First-principles data

We ran r2SCAN+rVV10 on ZrWI$_7$ (#8) and found that its net moment is 0.00 μB/atom.
We ran r2SCAN meta-GGA on lutetium dodecaboride (#225) and found that its net moment is 0.00 μB/atom.
When cubic zirconium(IV) molybdate (#198) is calculated with r2SCAN+U, the net moment is 0.00 μB/atom.
When pyrite-type osmium diselenide is calculated with DFT (PBE), the net moment is 0.00 μB/atom.
We ran r2SCAN meta-GGA on Hf$_2$TiCo$_3$As$_3$ (#156) and found that its net moment is 0.00 μB/atom.
When V$_3$Co$_2$Ru$_4$Be$_3$ (#156) is calculated with r2SCAN meta-GGA, the net moment is 0.00 μB/atom.
We ran r2SCAN meta-GGA on MnFePt2 (P4/mmm) and found that its net moment is 0.00 μB/atom.
We ran r2SCAN+rVV10 on La$_3$SbSe$_3$ (#161) and found that its net moment is 0.00 μB/atom.
We ran DFT (PBE) on VOs (Pm-3m) and found that its net moment is 0.05 μB/atom.
We ran r2SCAN+rVV10 on MgZrI4 (P3m1) and found that its net moment is 0.00 μB/atom.
When Mg2Pt2Zn (I4/mmm) is calculated with r2SCAN meta-GGA, the net moment is 0.00 μB/atom.
When BaMo2Ge2 (I4/mmm) is calculated with r2SCAN meta-GGA, the net moment is 0.00 μB/atom.
We ran r2SCAN+rVV10 on 1T-tantalum carbosulfide and found that its net moment is 0.00 μB/atom.
When Y$_3$BiS$_6$ (#6) is calculated with r2SCAN+D4, the net moment is 0.00 μB/atom.
We ran r2SCAN meta-GGA on NbOs$_2$Ir (#123) and found that its net moment is 0.00 μB/atom.
When AgPO3 (R32) is calculated with DFT (PBE), the net moment is 0.00 μB/atom.